Computed values

According to DFT-PBE, Cl6 Rb2 W1 (Fm-3m) (at the lattice parameters of Rb2WBr6) has a DOS near E_F (about ±0.2 eV) of 1.495 states/eV per atom, a Voigt–Reuss–Hill shear modulus of 2.14 GPa, a VRH Young's modulus of 5.34 GPa, an elastic stiffness constant C11 of 6.82 GPa, an elastic stiffness constant C12 of 1.84 GPa and an elastic stiffness constant C44 of 1.94 GPa.
According to Tersoff (force field), SiO2 (P6222) (+1.5% biaxial strain in the (0001) plane, other dimensions held) has an E_strain of 4.594 meV/atom and an avg. in-plane stress (+ = tension) of 3.361 GPa.
At the SevenNet-0 (machine-learned potential) level, Ni2 S1 Se1 (P3m1) shows a minimum optical phonon frequency ω_min at the Γ point (imaginary modes negative) of 48.69 cm-1.
At the DFT-HSE06 level, Cd2 S1 Te1 (P3m1) shows a calculated bandgap energy of 0.96 eV.